When SrCa6Sn3N2 in Cmmm is calculated with r2SCAN, the modulus of the nitrogen nuclear quadrupole coupling e²Qq/h is 0.670 MHz and the max. NQR freq. (N) is 0.654 MHz.
We ran r2SCAN on Ni5Rh4 in I4/mmm, tetragonal and found that its bandwidth of hyperbolic dispersion is 0.00 eV and its interband ε2 averaged over 800–2500 nm is 63.
When La2PtAu3Ge4 in P-4m2 is calculated with r2SCAN, the D(EF) is 0.43 per eV per atom.
When PdTcBr6 in C2/m is calculated with r2SCAN+rVV10, the nearest-neighbour Pd–Br distance is 2.46 Å and the nearest-neighbour Tc–Br distance is 2.47 Å.
We ran r2SCAN on Na3Ca2NpS6 in C2/m, monoclinic and found that its occupation n_6d per Np atom is 2.6, its occupation n_5f per Np atom is 3.9, its VBM-referenced center of mass of the occupied Np 5f partial DOS is -0.99 eV, its occupation n_3p per S atom is 5.0 and its VBM-referenced center of mass of the occupied S 3p partial DOS is -1.71 eV.
We ran r2SCAN+rVV10 on rhombohedral CsGeBr3 in R3m and found that its electron effective mass is 0.31 m₀.
We ran r2SCAN+rVV10 on SrY4Se5 in C2/m, monoclinic and found that its volume-normalised absorption cross-section of a small spherical particle in water over 400–700 nm is 42 μm²/μm³ and its volume-normalised absorption cross-section of a small spherical particle in water over 700–1350 nm is 8.2 μm²/μm³.
We ran r2SCAN on Mn3Fe2RhAs3 in Amm2, orthorhombic and found that its C44 is 63.9 GPa, its C55 is 57.8 GPa and its C66 is 57.3 GPa.